First-principles data

compound & space group & case & functional & remark & energy of formation [eV per atom] \\
\hline
Ag$_{3}$Rh$_{3}$Co$_{6}$Al$_{4}$ & Cm, No. 8 & - & PET-OMat-S (machine-learned potential) & - & -0.1 \\
Mg2Pd4Sn3 & C2/m & - & SevenNet-l3i5 (machine-learned potential) & - & -0.6 \\
BaGeOsO$_{6}$ & P312, No. 149 & - & HSE06 & - & -1.7 \\
Au$_{2}$Pd$_{3}$Sn$_{2}$ & C2/m, No. 12 & - & r²SCAN+SOC & doubtful: it includes the strain energy of another functional's geometry & -0.3 \\
TiSnSe$_{4}$ & C2/m, No. 12 & sheet, 1 layer & vdW-DF-C09 & doubtful: it includes the strain energy of another functional's geometry & -0.6 \\
BaAgSi & P2$_{1}$3, No. 198 & - & PBEsol & - & -0.3 \\
Sc$_{2}$Ru$_{3}$Al & Cmmm, No. 65 & - & r²SCAN+SOC & doubtful: it includes the strain energy of another functional's geometry & -0.6 \\
Hf$_{7}$ZrC$_{3}$N$_{5}$ & P3m1, No. 156 & - & r2SCAN & - & -1.5 \\
SrCaZn$_{2}$Cl$_{8}$ & I$\bar{4}$, No. 82 & - & SevenNet-0 (machine-learned potential) & - & -1.9 \\
Ta$_{2}$W$_{3}$ & P4/mmm, No. 123 & - & PBEsol & - & -0.1 \\
NaLiTeF$_{6}$ & P312, No. 149 & - & WC & - & -2.4 \\
Pu4SeS3 & Pm-3m & - & MACE-MPA-0 (machine-learned potential) & - & -1.8 \\
YZr$_{2}$N$_{3}$ & I4/mmm, No. 139 & - & r²SCAN+D3(BJ) & - & -2.0 \\
Ra$_{2}$PdO$_{3}$ & Immm, No. 71 & - & r2SCAN & - & -2.0 \\
PdAuAg & C2, No. 5 & - & PET-MAD-S 1.6 (machine-learned potential) & - & -0.1 \\
IrPtGe$_{2}$ & P2$_{1}$/m, No. 11 & - & PET-OMat-S (machine-learned potential) & - & -0.4 \\